DFT results

Calculations on ordered CoGe0.25Si0.75 (#146) with GGA-PBE (remark: doubtful: it includes the strain energy of another functional's geometry) yield an enthalpy of formation of -0.46 eV/atom.